Crystal & Case & Theory & Remark & σ$_{ion}$ (total, electron impact, 10 eV) [Å²] & σ$_{ion}$ (total, electron impact, 12 eV) [Å²] & σ$_{ion}$ (total, electron impact, 15 eV) [Å²] & σ$_{ion}$ (total, electron impact, 20 eV) [Å²] & σ$_{ion}$ (total, electron impact, 30 eV) [Å²] & σ$_{ion}$ (total, electron impact, 50 eV) [Å²] \\
\hline
gaseous Ir(acac)(CO)2 & name: (acetylacetonato)dicarbonyliridium & binary-encounter-Bethe (BEB) theory on G0W0 levels//ωB97X-D3(BJ) & not checked against measurements & 0.643 & 1.99 & 4.34 & 9.94 & 18.6 & 26.2 \\
gaseous VO(OMe)2 & name: dimethoxooxovanadium & binary-encounter-Bethe (BEB) theory on G0W0 levels//ωB97X-D3(BJ) & not checked against measurements & 0.0475 & 0.349 & 1.69 & 4.65 & 9.15 & 13.3 \\
gaseous Mo(OAc)3 & name: tris(acetato)molybdenum & binary-encounter-Bethe (BEB) theory on G0W0 levels//ωB97X-D3(BJ) & not checked against measurements & 0.330 & 0.959 & 3.23 & 8.88 & 17.8 & 26.1 \\
gaseous GaMe2(NHtBu) & name: (tert-butylamido)dimethylgallium & binary-encounter-Bethe (BEB) theory on G0W0 levels//ωB97X-D3(BJ) & not checked against measurements & 0.254 & 0.961 & 3.33 & 8.87 & 16.6 & 22.8 \\